{"formula": "Sc₆Mg₂O (111)", "sg": "Fm3̄m, cubic", "xc": "the study of a molecule's splitting in DFT (r2SCAN, on a path from the gas that only a learned potential relaxed)", "remark": "on (111)", "activation barrier Ea for dissociative adsorption of H₂(g) calculated with the r2SCAN functional [eV]": 0}
{"formula": "Na2PtH2F8", "sg": "C2/m", "xc": "DFT (r2SCAN)", "volume per atom [A^3/atom]": 11}
{"formula": "Bi2MgTiO6", "sg": "R3", "xc": "DFT (r2SCAN)", "ρ_calc [g/cm3]": 7.72, "energy above the lowest-energy combination of other phases [meV atom⁻¹]": 14, "cohesive energy [eV per atom]": 5.05}
{"formula": "La₃Al₅O₁₂ garnet", "xc": "DFT (r2SCAN)", "remark": "with most of the surface rearranged", "elongation of the crystal's equilibrium form": 1, "flatness of the crystal's equilibrium form": 1, "dominant facet family's share of the equilibrium crystal shape (ECS) area [%]": 90, "⟨γ⟩_Wulff [J/m²]": 1.22, "energy of formation for a particle 5 nanometres in size [eV per atom]": -3.353, "sphericity (Wulff construction)": 0.926}